DFT results

r2SCAN predicts that largely disordered Cd$_3$Ni/hafnium oxide, with 7 O/nm² at the interface (remark: a learned potential made the glass) has a work function of the parted electrode of 4.844 eV.
r2SCAN with HSE06 band edges predicts that an Au$_2$Ga contact to silicon(001) (remark: this method failed its lab check) has an electron barrier of 0.72 eV and a hole barrier of 0.40 eV.
r2SCAN+rVV10 predicts that Ir(001) on LiCl(110) (rock salt structure) has a spacing of 2.32 Å.
r2SCAN+rVV10 with HSE06 band edges predicts that a cubic boron phosphide (111)A/silicon carbide (111)B (F$\bar{4}$3m) junction, coincidence cell 3 (remark: not checked against measurements) has a valence offset (film less substrate) of 1.58 eV and a conduction offset (film less substrate) of 1.30 eV.